DFT results

Zn(Ru)^0 in Zn2RuZr3 in P-3m1 (calculated in a cell of 36 atoms) was studied in r²SCAN, where its average displacement of first-nearest-neighbor atoms away from the defect site equals 0.026 Å and its largest displacement magnitude among host-lattice atoms equals 0.032 Å.
Within r²SCAN, V(Pd)^0 (site 2 of 5) in Pd14CrTe in P4/mmm (calculated in a cell of 32 atoms) is found to have an average displacement of first-nearest-neighbor atoms away from the defect site of -0.029 Å and a largest displacement magnitude among host-lattice atoms of 0.060 Å.
Within r²SCAN, a neutral S-on-Se antisite (site 3 of 3) in Cd7ZnS5Se3 in P3m1 (48-atom cell) is found to have an average displacement of first-nearest-neighbor atoms away from the defect site of -0.090 Å and a largest displacement magnitude among host-lattice atoms of 0.092 Å.
V(Zn)^0 in ZnCu3Ca2 in Fmmm (calculated in a cell of 36 atoms) was studied in r²SCAN, where its average displacement of first-nearest-neighbor atoms away from the defect site equals 0.067 Å and its largest displacement magnitude among host-lattice atoms equals 0.069 Å.
Within r²SCAN, a neutral Li-on-V antisite in LiVO2 in I41/amd (32-atom cell) (remark: doubtful: the run may have ended in a false, metastable or unconverged electronic or spin state) is found to have an average displacement of first-nearest-neighbor atoms away from the defect site of 0.061 Å and a largest displacement magnitude among host-lattice atoms of 0.162 Å.
Ir(Co)^0 (next to 4 Si) in Co3IrSi2 in Pmc2_1 (calculated in a cell of 24 atoms) was studied in r²SCAN, where its average displacement of first-nearest-neighbor atoms away from the defect site equals 0.077 Å and its largest displacement magnitude among host-lattice atoms equals 0.105 Å.
Within r²SCAN, a neutral In vacancy in MgTiPdIn in P4mm (32-atom cell) is found to have an average displacement of first-nearest-neighbor atoms away from the defect site of -0.054 Å and a largest displacement magnitude among host-lattice atoms of 0.108 Å.
Fe(Hf)^0 in Fe4HfMg in F-43m (calculated in a cell of 24 atoms) was studied in PBEsol, where its average displacement of first-nearest-neighbor atoms away from the defect site equals -0.037 Å and its largest displacement magnitude among host-lattice atoms equals 0.088 Å.
Within r²SCAN, Nb(Ti)^0 (site 3 of 3) in NbTi3Zr2N6 in P3m1 (calculated in a cell of 48 atoms) is found to have an average displacement of first-nearest-neighbor atoms away from the defect site of 0.045 Å.
Within r²SCAN, a neutral Pd vacancy (6-fold site) in Pd7InSb2As2 in C2/m (48-atom cell) is found to have an average displacement of first-nearest-neighbor atoms away from the defect site of -0.024 Å and a largest displacement magnitude among host-lattice atoms of 0.285 Å.
Within r²SCAN, Co(Ir)^0 (site 1 of 3) in Co3Ir5 in Cmmm (calculated in a cell of 32 atoms) is found to have an average displacement of first-nearest-neighbor atoms away from the defect site of -0.024 Å and a largest displacement magnitude among host-lattice atoms of 0.031 Å.
V(As)^0 (site 1 of 2) in ordered Ta0.25Nb0.75As0.5P0.5 in C2 (calculated in a cell of 32 atoms) was studied in r²SCAN, where its average displacement of first-nearest-neighbor atoms away from the defect site equals 0.003 Å and its largest displacement magnitude among host-lattice atoms equals 0.047 Å.
V(O)^0 (site 2 of 8) in ZnCdGeO4 in Cm (calculated in a cell of 28 atoms) was studied in r²SCAN, where its average displacement of first-nearest-neighbor atoms away from the defect site equals -0.119 Å and its largest displacement magnitude among host-lattice atoms equals 0.949 Å.
Within r²SCAN, V(Pt)^0 in InPdPtY in P6_3mc (calculated in a cell of 32 atoms) is found to have an average displacement of first-nearest-neighbor atoms away from the defect site of -0.003 Å and a largest displacement magnitude among host-lattice atoms of 0.068 Å.
V(Cd)^0 in aluminate sodalite Al6Cd4O12Te (calculated in a cell of 46 atoms) was studied in r²SCAN, where its average displacement of first-nearest-neighbor atoms away from the defect site equals 0.116 Å and its largest displacement magnitude among host-lattice atoms equals 0.162 Å.
V(Cs)^0 (site 2 of 2) in Ni3CdCs4F12 in R-3m (calculated in a cell of 40 atoms) was studied in r²SCAN, where its average displacement of first-nearest-neighbor atoms away from the defect site equals 0.019 Å and its largest displacement magnitude among host-lattice atoms equals 0.192 Å.